Simulation summary

- Ag-In compound Ag$_{2}$In in Cm: DFT-r2SCAN shortest distance from In to its first shell of neighbours 2.921 Å, longest distance from In to its first shell of neighbours 3.152 Å
- ordered Sc$_{0.8}$In$_{0.2}$N in C2/m: DFT-PBEsol shortest distance from In to its first shell of neighbours 2.310 Å, longest distance from In to its first shell of neighbours 2.313 Å